Calculated properties

* Li₂PbRuCl₈ (P-1, #2): r²SCAN+rVV10 computed band gap 0.32 eV
* CsTlZrCl₆ (P-31c, #163): r²SCAN+rVV10 computed band gap 3.78 eV
* BaCl₂ (P-62m, #189): DFT-HSE06 computed band gap 5.84 eV
* Bi2NiMnO6 (P21/c): DFT-HSE06 computed band gap 1.93 eV
* TiRh₅Zn₂ (I4/mmm, #139): DFT-r2SCAN computed band gap 0.00 eV
* double perovskite BaNdMn₂O₆: DFT-HSE06 (remark: 4f levels left out) computed band gap 0.00 eV
* Sc₄SnN₂S (P-6m2, #187): DFT-HSE06 computed band gap 0.00 eV
* RbLiUBr₆ (P-31c, #163): r²SCAN+U computed band gap 1.79 eV
* TeO₂ (Pnma, #62): r²SCAN+rVV10 computed band gap 3.38 eV; vs measured: TeO2 (P41212): optical gap 3.5 eV
* Er2Te5O13 (P-1): DFT-HSE06 (remark: 4f levels left out) computed band gap 4.16 eV
* Li3Ge2Cl7 (Cmc21): DFT-HSE06 computed band gap 4.36 eV
* Sc₄Rh₇P₆ (Im-3m, #229): DFT-r2SCAN computed band gap 0.00 eV